Simulation summary

SiH3 adsorbed on Si-terminated hexagonal MoSi2(10-11) by rev-vdW-DF2 (remark: some starts fell apart, so it may be short-lived) => shortest bond from adsorbate Si to surface Si 2.33 Å, shortest bond from adsorbate Si to surface Mo 2.70 Å, shortest bond from adsorbate H to surface Mo 1.84 Å, longest Si-H bond length within the adsorbate 1.69 Å
SiCl2CH3 on the Si-terminated C49-TiSi2(021) surface (a < c < b) by rev-vdW-DF2 => shortest bond from adsorbate Si to surface Si 2.35 Å, C-H bond length within the adsorbate 1.10 Å, C-Si bond length within the adsorbate 1.86 Å, longest Si-Cl bond length within the adsorbate 2.10 Å
SiH3 on clean NiSi(010) (Pnma setting, b the shortest axis), 0.89 intact molecules per nm² by vdW-DF2 (remark: the slab relaxes otherwise than in r2SCAN+rVV10; the thin slab distorts; the surface is metastable, as it has a lower form; at best metastable, as a reacted form is lower in r2SCAN+rVV10) => shortest bond from adsorbate Si to surface Si 2.40 Å
SiH2CH3(ads) on TaSi2(10-12) with Si termination by rev-vdW-DF2 => shortest bond from adsorbate Si to surface Si 2.46 Å, shortest bond from adsorbate Si to surface Ta 2.63 Å, shortest bond from adsorbate H to surface Ta 1.86 Å, C-H bond length within the adsorbate 1.10 Å, C-Si bond length within the adsorbate 1.89 Å, Si-H bond length within the adsorbate 1.75 Å
SiCH3 adsorbed on Si-terminated Mo3Si(110) by rev-vdW-DF2 => shortest bond from adsorbate Si to surface Si 2.47 Å, shortest bond from adsorbate Si to surface Mo 2.52 Å, C-H bond length within the adsorbate 1.10 Å, C-Si bond length within the adsorbate 1.88 Å
SiH3SiH2 adsorbed on Si-terminated ZrSi2(021) (axes c < a < b) by rev-vdW-DF2 => shortest bond from adsorbate Si to surface Si 2.33 Å, shortest bond from adsorbate Si to surface Zr 2.93 Å, shortest bond from adsorbate H to surface Zr 2.09 Å, longest Si-H bond length within the adsorbate 1.57 Å, Si-Si bond length within the adsorbate 2.37 Å
SiH/PtSi(011), Si-terminated, axes b < a < c by rev-vdW-DF2 => shortest bond from adsorbate Si to surface Si 2.39 Å, shortest bond from adsorbate Si to surface Pt 2.42 Å, Si-H bond length within the adsorbate 1.50 Å
SiCl2 adsorbed on bare Si(100), with buckled dimers (p(2×2)), coverage 0.85 per nm², intact by r2SCAN+rVV10 (remark: at best metastable, as a reacted form is lower in r2SCAN+rVV10) => shortest bond from adsorbate Si to surface Si 2.31 Å, largest change in Si-Cl bond length on adsorption -0.032 Å
SiBrCl adsorbed on Si-terminated tetragonal WSi2(112) by rev-vdW-DF2 => shortest bond from adsorbate Si to surface Si 2.28 Å, shortest bond from adsorbate Si to surface W 2.54 Å, Cl-Si bond length within the adsorbate 2.09 Å, Si-Br bond length within the adsorbate 2.27 Å
SiHF2(ads) on NiSi2(111) with Si termination by rev-vdW-DF2 => shortest bond from adsorbate Si to surface Si 2.34 Å, F-Si bond length within the adsorbate 1.61 Å, Si-H bond length within the adsorbate 1.49 Å
SiH3CH3(ads) on NbSi2(10-12) with Si termination by rev-vdW-DF2 => shortest bond from adsorbate Si to surface Si 2.67 Å, shortest bond from adsorbate Si to surface Nb 2.77 Å, shortest bond from adsorbate H to surface Nb 1.91 Å, C-H bond length within the adsorbate 1.10 Å, C-Si bond length within the adsorbate 1.89 Å, longest Si-H bond length within the adsorbate 1.70 Å
SiH2/CoSi2(111) adsorption system, bare substrate with Si-Co-Si trilayer termination, 0.91 intact molecules per nm² by r2SCAN+rVV10 => shortest bond from adsorbate Si to surface Si 2.37 Å, shortest bond from adsorbate Si to surface Co 2.26 Å, largest change in Si-H bond length on adsorption -0.037 Å